monoclinic Ag₂Ga₂Se₃S (#5), p-type conduction by HSE06 + spin-orbit coupling -> Seebeck coefficient S at T = 900 K and doping concentration 1e+18 cm⁻³ 700 uV/K, Seebeck coefficient S at T = 900 K and doping concentration 1e+19 cm⁻³ 502 uV/K, Seebeck coefficient S at T = 900 K and doping concentration 1e+20 cm⁻³ 312 uV/K, Seebeck coefficient S at T = 900 K and doping concentration 1e+21 cm⁻³ 151 uV/K
orthorhombic LiMo₂O₅(AsO₄) (#59), p-type conduction by r2SCAN + spin-orbit coupling -> Seebeck coefficient S at T = 900 K and doping concentration 1e+18 cm⁻³ 813 uV/K, Seebeck coefficient S at T = 900 K and doping concentration 1e+19 cm⁻³ 614 uV/K, Seebeck coefficient S at T = 900 K and doping concentration 1e+20 cm⁻³ 416 uV/K, Seebeck coefficient S at T = 900 K and doping concentration 1e+21 cm⁻³ 220 uV/K
orthorhombic ordered In₀.₂Al₀.₈Sb (#44), negative charge carriers (e⁻) by r2SCAN + spin-orbit coupling -> Seebeck coefficient S at T = 900 K and doping concentration 1e+18 cm⁻³ -690 uV/K, Seebeck coefficient S at T = 900 K and doping concentration 1e+19 cm⁻³ -498 uV/K, Seebeck coefficient S at T = 900 K and doping concentration 1e+20 cm⁻³ -304 uV/K, Seebeck coefficient S at T = 900 K and doping concentration 1e+21 cm⁻³ -129 uV/K
delafossite-type CuTaN₂, negative charge carriers (e⁻) by r2SCAN + spin-orbit coupling (remark: The undoped crystal's own electrons and holes change the coefficient by 10 μV/K or more up to 10¹⁸ per cm³ at 600 K and up to 10¹⁹ at 900 K, and the second set's often at heavier doping and lower temperature too. Those values hang on the gap, and on giving electrons and holes the same relaxation time. r2SCAN usually makes a gap too narrow. HSE06 gives these bands a gap of 1.45 eV) -> Seebeck coefficient S at T = 900 K and doping concentration 1e+18 cm⁻³ -223 uV/K, Seebeck coefficient S at T = 900 K and doping concentration 1e+19 cm⁻³ -480 uV/K, Seebeck coefficient S at T = 900 K and doping concentration 1e+20 cm⁻³ -322 uV/K, Seebeck coefficient S at T = 900 K and doping concentration 1e+21 cm⁻³ -139 uV/K
tetragonal Bi₂OSe₂ (#129), p-type conduction by r2SCAN + spin-orbit coupling (remark: The undoped crystal's own electrons and holes change the coefficient by 10 μV/K or more up to 10¹⁹ per cm³ at 600 K and up to 10²⁰ at 900 K, and the second set's often at heavier doping and lower temperature too. Those values, of which some even have their sign reversed, hang on the gap, and on giving electrons and holes the same relaxation time. r2SCAN usually makes a gap too narrow. HSE06 gives these bands a gap of 0.48 eV) -> Seebeck coefficient S at T = 900 K and doping concentration 1e+18 cm⁻³ -74 uV/K, Seebeck coefficient S at T = 900 K and doping concentration 1e+19 cm⁻³ 57 uV/K, Seebeck coefficient S at T = 900 K and doping concentration 1e+20 cm⁻³ 221 uV/K, Seebeck coefficient S at T = 900 K and doping concentration 1e+21 cm⁻³ 116 uV/K
monoclinic Ca₂Bi₂O₂Se₃ (#12), negative charge carriers (e⁻) by HSE06 + spin-orbit coupling -> Seebeck coefficient S at T = 900 K and doping concentration 1e+18 cm⁻³ -610 uV/K, Seebeck coefficient S at T = 900 K and doping concentration 1e+19 cm⁻³ -509 uV/K, Seebeck coefficient S at T = 900 K and doping concentration 1e+20 cm⁻³ -315 uV/K, Seebeck coefficient S at T = 900 K and doping concentration 1e+21 cm⁻³ -134 uV/K
rhombohedral HgCdTeS (#160), negative charge carriers (e⁻) by HSE06 + spin-orbit coupling -> Seebeck coefficient S at T = 900 K and doping concentration 1e+18 cm⁻³ -36 uV/K, Seebeck coefficient S at T = 900 K and doping concentration 1e+19 cm⁻³ -90 uV/K
BiInWO6 (P-31c), holes by r2SCAN + spin-orbit coupling -> Seebeck coefficient S at T = 900 K and doping concentration 1e+18 cm⁻³ 573 uV/K, Seebeck coefficient S at T = 900 K and doping concentration 1e+19 cm⁻³ 377 uV/K, Seebeck coefficient S at T = 900 K and doping concentration 1e+20 cm⁻³ 198 uV/K, Seebeck coefficient S at T = 900 K and doping concentration 1e+21 cm⁻³ 90 uV/K